Computed values

formula & space group & case & functional & remark & result \\
\hline
(001)Si/SiO$_{2}$ structure (model no. 3) & - & Si atom (bonded to 1 H at 1.49 Å and 3 Si at 2.31 to 2.33 Å; bonded to the added H; 2.1 Å into the Si from the interface) at a Si vacancy with added H (charge 0; spin moment 1 μB; 3.0 Å into the Si from the interface) in a stack & PBEsol ΔSCF on HSE06 geometries & atoms' shifts narrowly missed their lab check; one small model of the interface; atoms move off their sites; the frozen core made Si's shifts 12% too large in test molecules & ΔE$_{init}$(Si 2p) relative to the mean binding energy inside the defect-free Si -0.45 eV; Si 2p XPS shift, screening part (ref. average peak position inside defect-free silicon) 0.25 eV \\
GaAlAs$_{2}$ (P-4m2) with a substitutional Be concentration of 6.8×10²⁰/cm³ (6.25% of Al lattice sites) & - & chemically ordered alloy, periodic neutral impurities, r2SCAN lattice of the undoped host, spin-orbit coupling neglected & LAK on r2SCAN geometries & not checked against measurements & conduction band energy at the Γ point with respect to the CBM in the pristine host 0.143 eV; shift of the Γ-point conduction band valley relative to E$_{C}$ after doping 0.005 eV; energy of the conduction-band valley at fractional position 0.94 along the Γ→M line relative to the conduction-band minimum, undoped host 0.248 eV; doping-induced change in the energy of the electron valley at 0.94 along the Γ→M line above the conduction band edge 0.015 eV \\
Mo3Si & Pm-3n & In migration by the vacancy mechanism, on Mo's site, paired with a vacancy of Mo & r2SCAN & not checked against measurements; an upper bound; activation energies built on it missed their lab check & migration energy for three-dimensional diffusion 3.54 eV; maximum saddle-point energy of the dopant-moving jumps, with the lowest dopant–vacancy pair as zero 3.19 eV \\
amorphous SiO2 with 4.1 OH per nm² & - & reaction O-H* + O-Ta(NtBu)(NMe2)2* → (O)2Ta(NtBu)(NMe2)* + HNMe2 (later ligand exchange; following O-H* + Ta(NtBu)(NMe2)3 → O-Ta(NtBu)(NMe2)2* + HNMe2; the grafted Ta is bonded to one O of the surface), 1.45 nm² cell & r2SCAN+rVV10 & may be largely strain; one patch of a glass that a learned potential made & E$_{HOMO}$ (slab, vs. vacuum, after reaction, any gas product removed) -5.97 eV; post-reaction slab LUMO (vs. vacuum, any volatile product removed) -1.63 eV; Δμ$_{⊥}$ per cell after the step vs. the surface before it (positive outward, any gas product removed) -0.23 e Å \\